Crystal & Symmetry & Functional & 450 nm reflectance [%] & 550 nm reflectance [%] & 633 nm reflectance [%] & 650 nm reflectance [%] \\
\hline
YThPd2 & Amm2 & r²SCAN & 44 & 49 & 50 & 49 \\
K3CeF8 & Pm-3m & r²SCAN & 4 & 3 & 6 & 5 \\
Ti8In4BN3 & P-3m1 & r²SCAN & 51 & 53 & 52 & 53 \\
Sr8Ag3Au2 & Cmmm & r²SCAN & 49 & 61 & 71 & 70 \\
Y4ZnAl3 & P4/mmm & r²SCAN & 57 & 59 & 62 & 61 \\
NbMoRh6 & P4/mmm & r²SCAN & 70 & 71 & 68 & 67 \\
Li13Cd3 & Amm2 & r²SCAN & 70 & 75 & 83 & 85 \\
LaPdAl3 & Pnma & r²SCAN & 56 & 54 & 54 & 55 \\
Pd4InBi & C2/m & r²SCAN & 50 & 61 & 66 & 66 \\
ZrPdAuZn & F-43m & r²SCAN & 36 & 44 & 40 & 42 \\
LaNiGa2 & Cmmm & r²SCAN & 46 & 46 & 50 & 50 \\
NiCu & P4/nmm & r²SCAN & 60 & 66 & 70 & 70 \\
Sr2Au2Sn3 & Cmcm & r²SCAN & 53 & 54 & 50 & 49 \\
V6Zn2C & P-62m & r²SCAN & 57 & 55 & 59 & 59 \\
Mg2ZrZn & P4mm & r²SCAN & 62 & 59 & 57 & 56 \\
Ta2WMo3 & Cmmm & r²SCAN & 53 & 51 & 56 & 58 \\
SrRhGa6 & P4/mmm & r²SCAN & 53 & 58 & 63 & 63 \\
CaScBi & I4/mmm & r²SCAN+rVV10 & 41 & 36 & 30 & 28 \\
Ca4PdN & C2/c & r²SCAN & 26 & 35 & 41 & 44 \\
RhAg8 & I4/mmm & r²SCAN & 66 & 74 & 75 & 74 \\
YZrSb & P4/nmm & r²SCAN+rVV10 & 42 & 39 & 39 & 40 \\
AuNpN & P4/nmm & r²SCAN & 39 & 42 & 51 & 51 \\
La3Rh2Cu4 & C2/m & r²SCAN & 53 & 57 & 55 & 55 \\
Au2Ga2Al & P63/mmc & r²SCAN & 69 & 61 & 58 & 59 \\
WMo2Te4S2 & P3m1 & r²SCAN+rVV10 & 41 & 37 & 44 & 44 \\
Sc2Pd4CuSn & R-3m & r²SCAN & 42 & 36 & 49 & 52 \\
Ca3AlSi3 & C2/m & r²SCAN & 47 & 45 & 42 & 42 \\
Ca6Zn5Si & Cmmm & r²SCAN & 54 & 55 & 58 & 60 \\
CoAl5 & Pmma & r²SCAN & 65 & 61 & 62 & 62 \\
Ag10In6Ga & P-31m & r²SCAN & 76 & 78 & 78 & 77 \\
Rh3ZnGa2 & P-3m1 & r²SCAN & 48 & 49 & 49 & 49 \\
Ca3Pd9GeB2 & P-3m1 & r²SCAN & 51 & 53 & 53 & 52 \\